Calculations on FePdPtCu (space group I-4m2, #119) with r2SCAN yield a shear modulus of 75.2 GPa, a modulus of elasticity of 200 GPa, a Poisson's ratio of 0.33, a volumetric mass density of 12.9 g/cm³, a bulk modulus under hydrostatic loading of 200 GPa and a universal elastic anisotropy (A_U) of 1.3.
As measured, GeP (tetragonal high-pressure phase (distorted NaCl), quenched, I4mm) has a density of 4.9 g/cm³ (X-ray density). With r2SCAN+rVV10, we obtain for monoclinic GeP (space group C2/m) a shear modulus of 27.3 GPa, a modulus of elasticity of 64.7 GPa, a Poisson's ratio of 0.19, a volumetric mass density of 4.02 g/cm³, a bulk modulus under hydrostatic loading of 19.2 GPa and a universal elastic anisotropy (A_U) of 5.9.